Simulation summary

compound	space group	case	theory	remark	quadrupole interaction constant eQV_zz/h for zirconium-91 [MHz]	site spin magnetisation (Voronoi-cell integration) [electrons]
monoclinic ZrO₂	P2₁/c	Ga–N defect pair (Ga_Zr–N_O), charge +1, spin 1/2, on the O site with 3 Zr at a mean 2.09 Å, about C1 symmetry, nucleus: Zr with 6 O at 2.03 to 2.30 Å and 1 N at 2.23 Å, 2.23 Å from the atom with the most spin	DD-PBE0 on HSE06 geometries	this charge is never the stable one	-53.0	-0.010